Simulation summary

| formula | space group | theory | result |
|---|---|---|---|
| Ba3Cr2TaO9 | Ama2 | r2SCAN+U | average spin moment ms per Cr site including the moments it induces 2.5 μB |
| cubic Ni5Se8 | F-43m | r²SCAN | plasma frequency ωp 2.94 eV; Fermi velocity vF (rms) 3.35 ×10⁵ m/s; product of resistivity and mean free path 20.8 ×10⁻¹⁶ Ω m² |
| BaCdBi2 | I4/mmm | r2SCAN+rVV10 | average Bader volume of Ba 28.9 Å³; average Bader volume of Cd 23.7 Å³; average Bader volume of Bi 40.5 Å³ |
| monoclinic YAgSn2Se4 | P2/m | r2SCAN+rVV10 shifted to the HSE06 gap | calculated offset of the absorption onset above the band gap 0.57 eV; E_onset (direct absorption, α = 10/μm) 2.05 eV; α_direct at λ = 589 nm 16 per μm; theoretical maximum power conversion efficiency of a 0.5 μm thick solar cell from direct absorption 19.0 % |